Simulation summary

LiScS<sub>2</sub> (R-3m, no. 166), ε<sub>biax</sub> = -1% in the (0001) plane; PET-OMAD-S+D3(BJ) (machine-learned potential); lowest zone-centre optic mode frequency (negative when imaginary): 217.2 cm-1
HfS<sub>2</sub>, 2D sheet; HSEsol; calculated min. direct gap: 2.905 eV
zinc-blende NbN; PW91 (remark: doubtful: it includes the strain energy of another functional's geometry); formation enthalpy: -0.79 eV atom⁻¹ [measured: NbN (phase not stated): formation enthalpy -235.1 kJ/mol (298 K)]
ordered Sn<sub>0.125</sub>Si<sub>0.875</sub>C (R3m, no. 160), -1.5% [0001] uniaxial strain; PBE; length of lattice vector a: 3.164 Å; cell parameter along the c axis: 61.23 Å; ρ: 3.861 g/cc; mean nearest-neighbour distance: 1.884 Å; shortest Si nearest-neighbour distance: 1.831 Å; longest Si–X distance (X = first-shell neighbor): 1.925 Å
KLaHf<sub>2</sub>O<sub>6</sub> (Fm-3m, no. 225); PBE (remark: doubtful); hole effective mass m<sub>h</sub>* harmonically averaged over directions: 1.411 m₀
TaWN<sub>2</sub> (Pmm2, no. 25), ε<sub>biax</sub> = +0.75% in the (001) plane; PBE; average volume per atom: 10.7 Å^3/atom
Mg<sub>3</sub>Zn<sub>3</sub>S<sub>5</sub>Se (P3m1, no. 156), -2.25% [11-20] uniaxial strain; r²SCAN; effective mass of electrons: 0.23 m₀
Rb<sub>5</sub>SeCl<sub>3</sub> (P-62m, no. 189); HSE06@PBE; calculated min. direct gap: 1.631 eV